Simulation summary

crystal, space group, functional, formation enthalpy [eV/atom]
trigonal TaMo2VSe8, P3m1, rev-vdW-DF2, -0.7
cubic AlPtCoNb, F-43m, r²SCAN, -0.6